Calculated properties

Ag2Al2TeSe3 (space group C2) by HSE06 hybrid DFT => calculated band-gap energy 2.17 eV
CaMgSe2 (space group Cmcm, #63) by DD-RSH-CAM => calculated band-gap energy 3.52 eV
Ba2O7P2 (space group C2/m, #12), at the lattice parameters of Sr2P2O7 by DD-RSH-CAM => calculated band-gap energy 8.91 eV
C2TiW2 (space group Immm, #71), at the lattice parameters of TiNb2C2 by HSE06 hybrid DFT => calculated band-gap energy 0.00 eV
Al2B2Ga2P3Sb3 (space group C2, #5) by DFT (PBEsol) => calculated band-gap energy 0.22 eV
P3S2TeY6 (space group C2/m, #12) by WC => calculated band-gap energy 0.00 eV
FLiO3Se (space group C2/m, #12) by HSE06+D3(BJ) => calculated band-gap energy 6.11 eV
Mo2S5Se3Ti2 (space group P3m1, #156), +3.38% shear, axes [11-20] and [1-100] by optB88-vdW => calculated band-gap energy 0.00 eV
C2LiS2 (space group C2/m, #12) by optB88-vdW => calculated band-gap energy 0.72 eV
Ba2HfO4 (space group I4/mmm, #139) by RS-DDH => calculated band-gap energy 5.60 eV
Al3As2InP2 (space group R3m, #160), +2% (0001) biaxial strain by DFT (PBEsol) => calculated band-gap energy 1.31 eV
Ta4CoSi (space group I422), +0.8% uniaxial strain along [110] by HSE06 hybrid DFT => calculated band-gap energy 0.00 eV
AlGaIn2Sb4 (space group I-4, #82) by HSE06 hybrid DFT => calculated band-gap energy 0.83 eV
O12WY6 (space group R-3, #148), -1.5% (11-20) biaxial strain by HISS+SOC => calculated band-gap energy 5.10 eV
AgGaTi2 (space group Fm-3m, #225) by DFT-LDA => calculated band-gap energy 0.00 eV
Cd2Pd (space group P-3m1, #164) by M06-SX => calculated band-gap energy 0.00 eV
Cu2GeO4 (space group Fddd, #70), +1% (110) biaxial strain by PBEsol+DMFT => calculated band-gap energy 3.44 eV
KNbO3 (space group R-3, #148) by HSE06 hybrid DFT => calculated band-gap energy 5.47 eV
Ba3S2Se4Sr3 (space group Cm, #8) by DFT-LDA => calculated band-gap energy 1.90 eV
CuGa2Ir2MnTi2 (space group P-4m2, #115) by r2SCAN meta-GGA => calculated band-gap energy 0.00 eV
C2HfN2V3 (space group Pmmm, #47) by HSE12 => calculated band-gap energy 0.00 eV
LiFeZr2O6 (space group R3) by r2SCAN0 => calculated band-gap energy 5.17 eV
Au3F2H4Li3 (space group Cm, #8) by TASK => calculated band-gap energy 2.33 eV
Be3Cd3Se4Te2 (space group P3m1, #156) by DFT (PBEsol) => calculated band-gap energy 0.37 eV